Calculated properties

Task: estimate the HSE06 result for the Vac<sub>N</sub>–Hf<sub>Al</sub> complex in wurtzite aluminum nitride in P6<sub>3</sub>mc, no. 186 (charge +1, spin 1/2, about Cs symmetry, nucleus: N with 4 Al at 1.88 to 1.91 Å, 3.57 Å from the atom with the most spin, mean of 2 alike).
Answer: isotropic ¹⁴N hfcc 5.72 MHz, ¹⁴N anisotropic hyperfine constant b (A∥ = a + 2b) 0.76 MHz, ¹⁴N quadrupole coupling constant e²qQ/h 0.46 MHz, quadrupolar asymmetry parameter η<sub>Q</sub> 0.18, integrated spin magnetization in the atom's Voronoi volume 0.015 electrons and PAW-sphere s spin population of the atom 0.002 electrons

Task: estimate the ωB97X-D3(BJ) result for the gas-phase oxidative addition Ru(cod)(CO)2 + H2O → RuH(cod)(OH)(CO)2 (cod: 1,5-cyclooctadiene).
Answer: ΔS‡(298 K, 1 bar) relative to separated reactants on the singlet surface -162.1 J/(mol K) and ZPE(TS) − ΣZPE(isolated reactants) for the singlet path 0.0 kJ/mol